Computed values

## amorphous SiO2 with Si-CH3 at a density of 4.1 nm⁻², one impact of a neutral 25 eV Ar atom, along the surface normal, aimed 0.1 Å off the midpoint of the widest opening between the top atoms, line of flight 1.83 Å from O 1.7 Å down and 1.53 Å from O 2.5 Å down from the top, substrate at 0 K
r2SCAN molecular dynamics results
remark: not checked against measurements; one trajectory, not a mean; a learned potential made the glass
θ_out of reflected Ar w.r.t. the surface normal: 25 degrees
change in flight direction of the Ar projectile on reflection: 155 degrees